{"formula": "adsorbed W cluster of size n = 6 on Pt(111)", "case": "minimum-energy configuration found, non-reacted with the surface", "xc": "GGA-PBEsol", "remark": "the same calculation in r2SCAN+rVV10 missed its lab check; rests on an intact structure that is metastable against reacting with the surface", "Eb = [n E_adatom/slab − E_cluster/slab − (n − 1) E_slab]/n [eV]": 0.58, "energy cost of splitting off one atom as an isolated adatom [eV]": 0.78, "per-atom energy with the bulk metal as zero [eV]": 1.50, "cluster binding energy per atom with respect to atoms in vacuum (> 0 if bound) [eV]": 7.64, "reaction energy for dissociation into adsorbed fragments of 4 and 2 atoms [eV]": 1.51, "reaction energy for dissociation into adsorbed fragments of 3 and 3 atoms [eV]": 1.06}
{"formula": "a 4-atom W cluster on bare α-Al2O3(0001)", "case": "lowest form found, unreacted with the surface", "xc": "HSE06+D3(BJ)//r²SCAN+rVV10", "remark": "the same calculation in r2SCAN+rVV10 missed its lab check; the program warned about an electronic state", "Eb = [n E_adatom/slab − E_cluster/slab − (n − 1) E_slab]/n [eV]": 2.62, "cluster binding energy per atom with respect to atoms in vacuum (> 0 if bound) [eV]": 4.82, "reaction energy for dissociation into adsorbed fragments of 2 and 2 atoms [eV]": 4.66}